{"formula": "MoSi2-type Au2Al(1 0 1) surface", "case": "6.2 Å film", "xc": "r²SCAN+SOC", "surface energy [J/m2]": 1.26}
{"formula": "CaBi2O4", "sg": "Fdd2", "case": "(010) surface, 11.9 Å film", "xc": "DFT-PBEsol", "surface energy [J/m2]": 0.48}
{"formula": "RbH2OF(0 1 0) surface", "sg": "Pnma", "case": "4.1 Å film", "xc": "vdW-DF3-opt2", "remark": "doubtful: it includes the strain energy of another functional's geometry", "surface energy [J/m2]": 0.31}
{"formula": "PdTeI", "sg": "P42/mmc", "case": "(001) surface, 8.4 Å film", "xc": "hybrid DFT (HSE06)", "remark": "doubtful: it includes the strain energy of another functional's geometry", "surface energy [J/m2]": 0.16}
{"formula": "MnFe4(0 0 1) surface", "sg": "Fmmm", "case": "9.9 Å film", "xc": "DFT (LDA)", "remark": "doubtful: it includes the strain energy of another functional's geometry", "surface energy [J/m2]": 3.30}
{"formula": "LaPtAuAl5", "sg": "Imm2", "case": "(100) surface, 8.3 Å film", "xc": "r²SCAN+rVV10", "remark": "doubtful: it includes the strain energy of another functional's geometry", "surface energy [J/m2]": 1.45}
{"formula": "TiZnGa(11-20) surface", "sg": "P-6m2", "case": "16.7 Å film", "xc": "HSEsol", "remark": "doubtful: it includes the strain energy of another functional's geometry", "surface energy [J/m2]": 1.67}
{"formula": "Mn3FeNi2(1 1 0) surface", "sg": "P4/mmm", "case": "6.0 Å film", "xc": "DFT-PBEsol", "remark": "doubtful", "surface energy [J/m2]": 2.25}